Calculated properties

Q: What does HSE06 on r2SCAN geometries give for an O vacancy (charge +1) in glassy In2O3 (remark: not checked against measurements; a learned potential made the glass; such forms are almost never the stable ones; most sites may ionize in a larger cell)?
A: The site-averaged root-mean-square width of the overall ESR hyperfine envelope from In, Ga and H nuclei (6 sites) is 292.5 mT, the total In, Ga and H hyperfine broadening of the ESR signal (1σ), lowest of 6 sites is 216.1 mT, the maximum standard deviation of the full EPR spectrum due to In, Ga and H hyperfine coupling among 6 sites is 386.5 mT and the standard deviation (1σ) across 6 sites of the overall rms ESR linewidth from In, Ga and H hyperfine coupling is 71.3 mT.

Task: estimate the r²SCAN result for interstitial oxygen in amorphous gallium zinc oxide (Ga:Zn = 1:2) (charge -2, as an oxide ion, with O bonded to Ga at 1.87 Å, Zn at 1.95 Å, Zn at 2.03 Å) (remark: a learned potential made the glass).
Answer: harmonic frequency of the defect's highest localized mode with the host clamped 592 1/cm and q_Bader of that O -1.31 e

Task: estimate the ωB97X-D3(BJ) result for the BCl3 + N2H4 → BCl2NHNH2 + HCl TS (protolysis, gas phase) (singlet path).
Answer: r_B–Cl (breaking bond) 2.68 Å, MBO of the breaking B–Cl bond 0.31, r_H–N (breaking bond) 1.19 Å, MBO of the breaking H–N bond 0.53, forming B–N bond length 1.51 Å and B–N Mayer bond order (forming bond) 1.09

Q: What does r2SCAN molecular dynamics give for one impact of a neutral 50 eV Ar atom on uncovered (-111) face of HfO2 in the monoclinic phase (incident along the normal, aimed at a point 0.1 Å from the highest atom, which is O, on a line that passes 0.10 Å from O at the top and 1.82 Å from Hf 0.9 Å below the top, slab at 0 K, depths below the host's highest atom, negative above it) (remark: one trajectory, not a mean)?
A: The potential energy gained by the system at time 30.8 fs is 23.67 eV, the potential energy gained by the system at time 61.9 fs is 22.15 eV, the potential energy gained by the system at time 90.6 fs is 29.19 eV, the potential energy gained by the system at time 115.9 fs is 27.19 eV, the potential energy gained by the system at time 163.7 fs is 25.66 eV and the potential energy gained by the system at time 189.3 fs is 21.88 eV.

Q: What does ωB97M-V//ωB97X-D3(BJ) give for the gas-phase dissociation TeH(tBu)⁻ (in loosely held pieces) → TeH⁻ + tBu (remark: not checked against measurements)?
A: The dissociation energy at 0 K is 0.22 eV.

Q: What does r2SCAN ΔSCF on r2SCAN+rVV10 geometries give for a C atom (bonded to H and 2 C) of gaseous (hexafluoroacetylacetonato)(vinyltrimethylsilane)copper (Cu(hfac)(vtms)) (isolated molecule) (remark: its lab check passed, but lacked some of these elements)?
A: The C 1s CEBE (vs. vacuum, calibrated to one measured line) is 290.72 eV, the ΔBE(C 1s) vs. gas-phase CH4 (reference C bonded to 4 H) is -0.12 eV, the C 1s binding-energy shift excluding final-state relaxation, relative to C coordinated to 4 H in gaseous CH4 is 1.39 eV and the C 1s core-level shift minus its initial-state part, relative to C bonded to 4 H in gas-phase CH4 is -1.51 eV.

Task: estimate the HSE06 (relaxed in HSE06) result for interstitial O in amorphous In-Ga oxide (In:Ga = 1:1) (at a site where it rests at charge 0 as a peroxide ion, with O bonded to Ga at 1.92 Å, Ga at 2.08 Å, In at 2.56 Å, and O bonded to Ga at 2.07 Å, In at 2.12 Å) (remark: a learned potential made the glass; not checked against measurements, and a related check on crystals missed; the RPA puts such levels lower in energy; one site in one model).
Answer: (0/2-) defect level below the bottom of the conduction band 0.74 eV

Task: estimate the scalar-relativistic PBE0 result for a free pair of neutral boron and bromine atoms (lowest electronic state found, relative to the separate atoms) (remark: not checked against measurements).
Answer: interaction energy ΔE_int at 1.5 Å -2.067 eV and interaction energy ΔE_int at 1.6 Å -3.431 eV

Task: estimate the scalar-relativistic r2SCAN result for an isolated pair of neutral Ag and W atoms (lowest electronic state found, the interaction energy over the bare nuclei's repulsion) (remark: not checked against measurements; lacks spin-orbit coupling, which matters here).
Answer: screening function at an interatomic distance of 1.1 Å 0.00342, screening function at an interatomic distance of 1.2 Å 0.00237, screening function at an interatomic distance of 1.3 Å 0.00165, screening function at an interatomic distance of 1.4 Å 0.00115, screening function at an interatomic distance of 1.5 Å 0.000786 and screening function at an interatomic distance of 1.6 Å 0.000530

Task: estimate the optB88-vdW//PBE0-D3(BJ) result for the gas-phase reaction AlH2(CH3) → AlH + CH4 (remark: the same calculation in ωB97M-V missed its lab check on main-group barriers).
Answer: one-step enthalpy of activation, 298 K 273.0 kJ/mol

Task: estimate the LAK on r2SCAN geometries result for As-site-doped InAs (F-43m) with 6.6×10²⁰ C atoms per cm³ (3.7% of that sublattice) (periodic array of neutral dopants, at the undoped r2SCAN+rVV10 lattice, no spin-orbit coupling) (remark: not checked against measurements).
Answer: VBM shift upon doping, with host-core alignment 0.036 eV, retained spectral weight at the valence band maximum (VBM) 98 %, VBM weight on C 2.4 %, host-core-aligned shift of the conduction band minimum (CBM) with doping -0.104 eV, spectral weight retained by the conduction band edge 94 % and C character of the CBM 3.3 %

Q: What does r2SCAN+rVV10 give for single indium adatom on suspended monolayer TiS2 (1T polytype) without defects (remark: not checked against measurements; assumes that the spin changes freely)?
A: The cross-layer diffusion barrier starting at the landing site is 4.42 eV.

Task: estimate the DD-PBE0 on HSE06 geometries result for the C_N–H_i pair in AlN (charge +1, spin 1/2, about Cs symmetry, nucleus: N with 4 Al at 1.84 to 1.92 Å, 3.18 Å from the atom with the most spin).
Answer: ¹⁴N Fermi contact hyperfine constant 2.86 MHz, axial part b of the ¹⁴N hyperfine interaction (A∥ = a_iso + 2b) 2.73 MHz, ¹⁴N NQCC 0.33 MHz and site spin magnetisation (Voronoi-cell integration) 0.048 electrons

Task: estimate the r2SCAN+rVV10 result for the reaction HfCp2Me2 → Hf(C5H5)2Me* + Me* (HfCp2Me2 = bis(cyclopentadienyl)dimethylhafnium) on amorphous TiO2 with 4.1 OH per nm² (1.46 nm² cell) (remark: one patch of a glass that a learned potential made).
Answer: Bader atomic charge of the Ti atom taking part in the reaction, at the transition state 2.29 e, Bader atomic charge of the O atom taking part in the reaction, at the transition state -1.25 e, Bader atomic charge of the Hf atom taking part in the reaction, at the transition state 2.21 e and Bader atomic charge of the C atom taking part in the reaction, at the transition state -0.53 e

Q: What does CCSD(T)//ωB97X-D3(BJ) give for the electron-induced loss of a singly charged oxygen cation from gas-phase VOBr2 leaving neutral VBr2 and 2 free electrons (remark: not checked against measurements; a large triples correction)?
A: The thermodynamic energy threshold E_thr at 0 K is 19.58 eV.

Q: What does r²SCAN give for an O atom (bonded to 1 In and 2 Ga; 3.36 Å from the defect) at interstitial H (charge -1; as a hydroxyl; nearest metals Zn at 2.5 Å, In at 2.7 Å, Ga at 2.8 Å, In at 2.8 Å and In at 3.0 Å) in amorphous oxide with a metal composition of In:Ga:Zn = 1:3:2 (remark: not checked against measurements; a learned potential made the glass; metals trap two of the electrons, and in HSE06 such forms are almost never as stable as charge +1; includes a lasting rearrangement of the glass; without the cell's charged background, about 0.2 eV higher per unit of positive charge; with the core hole its sign may differ)?
A: The initial-state O 1s binding energy relative to the average for oxygen in the defect-free film is 0.18 eV and the initial-state ΔBE(O 1s) vs. the same atom without the defect is -0.17 eV.

Task: estimate the r²SCAN result for the O vacancy in TiN(001)/a-ZrO2/TiN(001) (2.0 Å from the electrode's outer plane at interface 1, at a site bonded to 1 Ti + 3 Zr, 8.6×10¹³ per cm²) (remark: one site in one model).
Answer: change in the electrode's Bader electron count caused by the defect 0.82 and shortest Zr-Zr distance across the vacancy 3.12 Å

Q: What does r²SCAN give for an In atom (bonded to 6 O; 3.31 Å from the defect) at an O vacancy holding two H (charge 0; as two H on metals; the missing O was bonded to 2 In, 1 Ga and 1 Zn; nearest metals Zn at 1.9 Å, In at 2.2 Å, Ga at 2.3 Å, In at 2.6 Å and Zn at 3.1 Å) in amorphous oxide with a metal composition of In:Ga:Zn = 2:1:2 (remark: not checked against measurements; a learned potential made the glass; includes a lasting rearrangement of the glass; with the core hole its sign may differ)?
A: The initial-state In 1s binding energy relative to the average for indium in the defect-free film is -0.09 eV and the initial-state ΔBE(In 1s) vs. the same atom without the defect is 0.12 eV.

Q: What does r²SCAN give for an O atom (bonded to 2 In and 1 Ga; 2.79 Å from the defect) at an O vacancy (charge 0; the missing O was bonded to 3 In and 1 Ga; nearest metals In at 2.0 Å, Ga at 2.0 Å, In at 2.2 Å, In at 2.5 Å and Zn at 3.5 Å) in InGaZnO4 (amorphous, low density, 4.75 g/cm³) (remark: not checked against measurements; a learned potential made the glass; with the core hole its sign may differ)?
A: The initial-state O 1s binding energy relative to the average for oxygen in the defect-free film is 0.04 eV and the initial-state ΔBE(O 1s) vs. the same atom without the defect is 0.20 eV.

Q: What does rev-vdW-DF2 give for SiI3OCH(CH3)2 adsorbed on Si-terminated C54-TiSi2(111) (remark: this method missed its lab check on binding energies)?
A: The harmonic free energy of adsorption at 10 Pa and 200 °C is 0.60 eV, the harmonic free energy of adsorption at 10 Pa and 300 °C is 0.89 eV and the harmonic free energy of adsorption at 10 Pa and 400 °C is 1.17 eV.

Q: What does scalar-relativistic Hartree-Fock give for a free pair of neutral phosphorus and strontium atoms (lowest electronic state found, classical scattering by the repulsive part of the potential, by centre-of-mass energy) (remark: not checked against measurements)?
A: The momentum-transfer cross section at 100 eV is 4.11 Å², the momentum-transfer cross section at 300 eV is 2.37 Å², the momentum-transfer cross section at 1000 eV is 1.11 Å² and the momentum-transfer cross section at 3000 eV is 0.523 Å².

Q: What does B3LYP-D4/C-PCM give for TS1 (aqueous Si–O cleavage by HF2⁻, Si(OH)2F-OSi(OH)3 cluster model of SiO2) (3 further explicit waters, etchant at 1 mol/L, associative path; at this point: Si-F forms and H transfer)?
A: The Si–O_LG distance (LG: leaving group) is 1.619 Å, the imaginary frequency (absolute value) is 195 1/cm, the forming Si–F bond distance is 2.243 Å and the bond angle between the attacking and departing groups is 85 deg.

Task: estimate the r²SCAN result for an unsaturated Si bond with three Si back-bonds near the SiO2/Si0.75Ge0.25(001) interface, Si0.75Ge0.25 being strained to Si (0.8 Å into the Si0.75Ge0.25 from interface 2, total charge +1, reaction: Si-H + H on an anion → bare Si + H2) (remark: one path at one site in one model; the H2 is bound to the site; the reactants have a lower arrangement; the same calculation in HSE06 missed its lab check).
Answer: barrier for the forward reaction 0.17 eV and energy of reaction (final minus initial state) -0.06 eV

Q: What does r2SCAN-D4//ωB97X-D3(BJ) give for the gas-phase dissociative ionization e⁻ + C2HF5 → C2F5 + H⁺ + 2 e⁻ (parent molecule: pentafluoroethane)?
A: The thermodynamic energy threshold E_thr at 0 K is 17.73 eV.

Task: estimate the harmonic transition-state theory on r2SCAN+rVV10//rev-vdW-DF2 result for the reaction SiH2I* → SiHI* + H* on Ni-terminated δ-Ni2Si(100) (axes b < a < c) (remark: the same calculation in rev-vdW-DF2 missed its lab check on barriers; a pose with a barely broken bond is lower).
Answer: decadic logarithm of the forward rate coefficient in s⁻¹ at 200 °C 7.6, decadic logarithm of the forward rate coefficient in s⁻¹ at 300 °C 8.6 and decadic logarithm of the forward rate coefficient in s⁻¹ at 400 °C 9.4

Q: What does scalar-relativistic CCSD(T) give for a free pair of neutral manganese and selenium atoms (lowest electronic state found, spin-unrestricted) (remark: unlike r2SCAN's)?
A: The 2M_S at R = 1.2 Å is 1 and the 2M_S at R = 1.3 Å is 1.

Q: What does r2SCAN+rVV10 give for MoCl5 adsorbed on the Ru(0001)(2×2)-O surface with O in hcp hollows at 1/4 ML (coverage 0.99 per nm², intact) (remark: at best metastable, as a reacted form is lower in r2SCAN+rVV10)?
A: The E_def(surface) is 0.24 eV, the adsorbate distortion energy is 2.17 eV, the interaction term of the adsorption energy, with adsorbate and surface in their deformed geometries is -6.65 eV, the E_c^nl contribution to E_ads is -0.92 eV, the ΔZPVE upon adsorption is 0.02 eV and the highest harmonic wavenumber of the adsorbate is 376 1/cm.

Task: estimate the r2SCAN + T-matrix and Boltzmann transport result for C_As in cubic BAs [F-43m] (charge -1, no free-carrier scattering, 1e20 defects/cm³) (remark: this method missed its lab check on dopants that give free carriers).
Answer: κ_L (300 K, defect mass perturbation only) 228 W/m·K and lattice thermal conductivity at 300 K with defect scattering from force-constant changes only 348 W/m·K

Q: What does r2SCAN+rVV10 give for wurtzite GaN containing 4.17 at.% boron relative to total cations ((0001) film at -1% biaxial strain, one quasi-random Ga46B2N48 cell)?
A: The cell volume per cation is 21.73 Å³, the ratio of lattice constants c/a is 1.654, the mean wurtzite u value is 0.3741 and the average biaxial film stress σ_f (compressive negative) is -4.8 GPa.

Task: estimate the rev-vdW-DF2 result for Mo(C2H5)F adsorbed on Mo(110).
Answer: minimum Mo-Mo bond length between adsorbate and surface 2.45 Å, d(C_ads–Mo_surf), shortest 2.41 Å, d(H_ads–Mo_surf), shortest 2.07 Å, d(F_ads–Mo_surf), shortest 2.21 Å, Mo-C bond length of the adsorbed species 2.16 Å and longest carbon-hydrogen bond length in the adsorbate 1.15 Å

Q: What does r²SCAN give for Ta3Sn [Pm-3n] (r2SCAN structure)?
A: The ⟨v_F⟩ is 3.39 ×10⁵ m/s.

Task: estimate the r2SCAN+rVV10 result for the band of the wag of NH2 bonded to Hf and Si (the 3rd highest in wavenumber of 3 such; one mode per cell) at the reacting site before the step N-HfCl3* + NH3 → N-HfCl2(NH2)* + HCl (earlier: HfCl4 binds at N-H and loses Cl as HCl) on β-Si3N4(0001) covered with NH2 (6.0 nm⁻²) and NH (6.0 nm⁻²) (1.5 nm² cell) (remark: such values missed their lab check in r2SCAN+rVV10; less sure, as it couples to atoms that were held).
Answer: vibrational frequency in the harmonic approximation 741 1/cm and harmonic frequency ω of the deuterated analog (D for H) 568 1/cm